At the r2SCAN on r2SCAN+rVV10 geometries level, a surface Hf atom (bonded to 6 O, and to N of the adsorbate; 1.5 Å below the adsorbate-free surface's top heavy atom; one of 2 alike) beside intact adsorbed SiH2(NEt2)2 on HfO<sub>2</sub>(-111) (monoclinic, hydroxylated, 2.3 terminal OH nm⁻² + 2.3 bridging OH nm⁻²) (adsorption density 0.57 nm⁻²) shows a Bader effective charge of hafnium in the ground state of 2.64 e, a QTAIM charge of Hf in the presence of the core hole, including the hole's charge of 2.75 e and a CLS_max − CLS_min for Hf 4f7/2 over like atoms (initial state) of 0.18 eV.